1. sulvanite-type Cu<sub>3</sub>NbS<sub>4</sub>, interstitial Cu (Cu<sub>i</sub>), at the allowed chemical potentials that minimize its formation energy: r2SCAN with HSE06 band edges E<sub>form</sub> (E<sub>F</sub> at midgap) 0.80 eV
2. GaAl<sub>2</sub>N<sub>3</sub> (#8), Ga vacancy (V<sub>Ga</sub>), Wyckoff position 2a at (0.33, 0, 0.66), chemical potentials most favourable to the defect: r2SCAN with HSE06 band edges E<sub>form</sub> (E<sub>F</sub> at midgap) 6.74 eV
3. BaSr3F8 (Pm-3m), K on Ba's site, in the growth that favours it most: r2SCAN with HSE06 band edges (remark: further charges may be stable) E<sub>form</sub> (E<sub>F</sub> at midgap) -1.59 eV
4. In<sub>2</sub>Se<sub>2</sub>S (#12), H interstitial defect (H<sub>i</sub>), at the allowed chemical potentials that minimize its formation energy: r2SCAN+rVV10 with HSE06 band edges (remark: The perfect crystal gains by a distortion that a defect or a carrier set off in another calculation, so it is probably unstable at 0 K, and these numbers are for the undistorted form) E<sub>form</sub> (E<sub>F</sub> at midgap) 0.74 eV